DFT results

We ran DFT-PBEsol on K2TaAlO6 (space group P4/mmm) (P4/mmm order with 67% unlike pairs) and found that its volume per atom is 12 A^3/atom.
We ran DD-r²SCANH+SOC on C6H4IN3 (space group Fdd2) and found that its calculated smallest valence-to-conduction band gap at the same k-point is 4.877 eV.
When a nanosheet of Nb1 Sn1 Te4 is calculated with DFT-r2SCAN, the D(E) averaged from about 0.2 eV below to about 0.2 eV above E_F is 0.555 states/eV per atom.
We ran BEEF-vdW on Al5 Co4 Ru1 (space group P4/mmm) and found that its D(E) averaged from about 0.2 eV below to about 0.2 eV above E_F is 0.407 states/eV per atom.